Simulation summary

r2SCAN predicts that monoclinic ZrRhIr₂Au₂ (C2/m) has a bulk modulus K of 213 GPa.